DFT results

Calculations on chromium at an interstitial site in ceria (CeO2) [Fm-3m, No. 225] with r2SCAN with HSE06 band edges (remark: further charges may be stable) yield an emission FWHM at 300 K for electron capture in charge state +4 of 0.48 eV.